According to one-shot HSE06 on r2SCAN+rVV10 orbitals and geometries, a free-standing (001) film of 2 cation layers cut from monoclinic (P21/c) ZrO2 (with 2 H2O taken up on each face per 27 Å² cell) (remark: not checked against measurements) has a relative energy (references: bulk monoclinic P21/c and free H₂O, 0 K) of 24.3 meV per cation.

According to DFT-r2SCAN, Heusler Ni₂ScAl (remark: not checked against measurements) has an A_FS (sum of spin-up and spin-down) of 34.1 Å⁻², an average Fermi velocity of 5.37 ×10⁵ m/s and an electronic density of states at the Fermi energy, N(E_F) of 0.541 states/(eV atom).

According to optB88-vdW//r2SCAN+rVV10, tetrakis(dimethylamido)hafnium adsorbed on a full inhibitor layer of trichloro(propyl)silane (bound by Si(nPr)Cl3 → SiC3H7Cl* + 2 Cl*; 1.3 per nm²), less one molecule per cell, on bare Ru(0001) (1.57 nm² cell) (remark: not checked against measurements; the inhibitors move aside, over an unknown barrier) has a molecular adsorption energy, E(surface + molecule) − E(surface) − E(molecule) of -3.28 eV.

At the HSE06 ΔSCF on r2SCAN+rVV10 geometries level, a C atom (in C5HF6O2; bonded to 3 F and C; one of 2 alike) of reacted hexafluoroacetylacetone (enol) (split into C5HF6O2 (on Al) and H (on O)) on bare (0001) surface of α-Al₂O₃ (coverage = 0.73/nm2) (remark: not checked against measurements; other products may be lower; less sure, as electrons probably drifted into a level that the hole pulls down) shows a chemical shift of the carbon 1s binding energy relative to carbon bound to 3 F and C in Hhfac vapour, with its heavy neighbours 1.32, 1.34, 1.35 and 1.54 Å away of -0.73 eV.

According to LC-ωPBE-D3(BJ)/SMD//B3LYP-D4, the aqueous oxidation of the Si-Si bond of Si(OH)2-Si on an edge of a ten-atom cage cut from silicon and capped with H, as on a (100) face (a cluster model of silicon) by HO2⁻ (3 further explicit waters, etchant at 1 mol/L, multistep oxidation) (remark: this method missed its lab check) has a ΔG(separated reactants → reactant complex) at 25 °C of -15.1 kJ/mol, a Gibbs energy of activation Δ‡G for TS1 measured from the isolated reactants (formation of the Si-O bond, 25 °C) of 23.3 kJ/mol, a relative Gibbs energy of the intermediate adduct (25 °C, separated reactants taken as zero) of 8.4 kJ/mol, a Gibbs free energy of TS2 (Si–O formation, Si–Si and O–O cleavage, H transfer) relative to the separated reactants at 25 °C of 33.9 kJ/mol and a Gibbs energy ΔG of the post-reactive complex relative to the reactants at infinite separation (25 °C) of -523.0 kJ/mol.

At the RPBE//rev-vdW-DF2 level, the NO adlayer on the Si-terminated Mo₃Si(110) surface (lateral cell area: 1.35 nm²) (remark: not checked against measurements; at best metastable in rev-vdW-DF2; a forced packing, past saturation) shows a mean energy of adsorption per adsorbed species at 17.7 nm⁻² (more negative = stronger binding, zero = unbound) of -0.27 eV.

At the ωB97M-V//ωB97X-D3(BJ) level, the gas-phase dissociation IrI3⁺ → IrI2 + I⁺ (remark: not checked against measurements; includes a large, rough spin-orbit shift; a ground state's spin is unsure) shows a 0 K dissociation energy of 3.14 eV.

At the rev-vdW-DF2 on r2SCAN+rVV10 geometries level, the reaction Si-N + H2 → Si-H + H-N of one molecule with one Si-N bond in amorphous Si3N4 (mean over 3 typical bonds) (remark: the same calculation in r2SCAN+rVV10 missed its lab check on reaction energies; a learned potential made the glass; many such bonds gave no path; at some sites the attacked bond doesn't fully break) shows a ΔE_r with respect to the isolated gas molecule and the empty glass host (exothermic if < 0) of 1.25 eV.